Calculated properties

| Crystal | System | Method | Remark | Result |
|---|---|---|---|---|
| CF2C(O)O adsorbed on O-precovered Ir(111) with 5.8 O atoms per nm² | simulation cell of 1.03 nm² in the surface plane | r2SCAN+rVV10//rev-vdW-DF2 | the same calculation in rev-vdW-DF2 missed its lab check on clean surfaces | formation energy relative to H2O(g), CH4(g), HF(g) and H2(g) 4.31 eV; E_ads − E_ads(clean surface), positive if weaker 0.30 eV |
| additional Al adatom on Rh(211) already carrying 5.6 Al atoms/nm² | simulation cell of 1.78 nm² in the surface plane | rev-vdW-DF2 | this method missed its lab check on clean surfaces | formation energy, Al(s) reference -1.40 eV |